Calculated properties

Within r2SCAN, hexagonal RhAl2(10-10) surface (space group P-62m, hexagonal) (film 18.4 angstroms in thickness) is found to have a mean nearest-neighbor separation of 2.540 Å, a film thickness t from the outermost nuclear positions of 16.92 Å and a minimum atomic pair distance r_min of 2.452 Å.